Computed values

Task: estimate the HSE06 hybrid DFT result for a nearest-neighbor Be(C)–B(C) pair in C in Fd-3m, No. 227 (charge 0, spin 1/2, about Cs symmetry, nucleus: C with 4 C at 1.53 to 1.55 Å, 2.41 Å from the atom with the most spin, mean of 2 alike) (remark: probably depends on the cell's size).
Answer: isotropic ¹³C hyperfine coupling constant 11.6 MHz, ¹³C anisotropic hyperfine parameter b (A∥ = a + 2b) 4.82 MHz, local spin population from Voronoi analysis 0.032 electrons, s contribution to the site's PAW-sphere spin magnetisation 0.002 electrons and Np↑ − Np↓ in the atom's PAW sphere 0.024 electrons